Simulation summary

[r2SCAN+U] MnSnGeO₆ in No. 102: rms thermal displacement of Mn atoms parallel to c at 298 K = 0.046 Å, √⟨u_⊥c²⟩ of Mn at 298 K = 0.051 Å, rms thermal displacement of Sn atoms parallel to c at 298 K = 0.046 Å, √⟨u_⊥c²⟩ of Sn at 298 K = 0.054 Å, rms thermal displacement of Ge atoms parallel to c at 298 K = 0.047 Å, √⟨u_⊥c²⟩ of Ge at 298 K = 0.055 Å
[r2SCAN] C16 Zr₂Fe: rms thermal displacement of Zr atoms parallel to c at 298 K = 0.094 Å, √⟨u_⊥c²⟩ of Zr at 298 K = 0.099 Å, rms thermal displacement of Fe atoms parallel to c at 298 K = 0.109 Å, √⟨u_⊥c²⟩ of Fe at 298 K = 0.098 Å